Simulation summary

According to r²SCAN, a (010) slab of AuAlS2 (P2/c) (7.1 Å thick film) has a mean distance to the nearest neighbour of 2.294 Å, a distance between the film's outermost nuclei of 6.425 Å and a shortest distance between two atoms of 2.267 Å.
According to HLE16, In2Ga3AsSb4 (Imm2) has a calculated band gap of 0.0 eV.
At the HISS level, a (010) thin film of MnB4 (t ≈ 11 Å, outermost B atoms replaced with C) (remark: doubtful) shows a work function of 5.9 eV.
At the r2SCAN+SOC level, PtCu2 (I4_1/amd) (remark: doubtful: it includes the strain energy of another functional's geometry) shows a formation energy of -0.1 eV per atom.
According to rev-vdW-DF2, zinc replacing aluminum in HfRuCoAl (F-43m) (1-in-8 replacement) has a density of states within about 0.4 eV of the Fermi level of 0.373 states/eV per atom.
At the r²SCAN level, cobalt replacing iron (next to 8 Fe) in Fe3Ir (Fm-3m) (1-in-24 replacement) shows a lattice constant a of 5.880 Å, a mean distance from the doped site to its 8 nearest neighbours of 2.538 Å and a change in volume per atom of -0.023 %.
According to r²SCAN, a (10-10) slab of La3RhPt2Sn3 (P-62m) (13.1 Å thick film) has a work function of 2.7 eV.
According to r²SCAN, LaPd3Sn (Imma) has a density of states within about 0.4 eV of the Fermi level of 0.496 states/eV per atom and a highest zone-centre vibration of the computed cell of 240.4 cm⁻¹.